Calculated properties

Crystal; Symmetry; Functional; Formation energy [eV/atom]
HgZn3S2Se2; Pm; r2SCAN; -0.73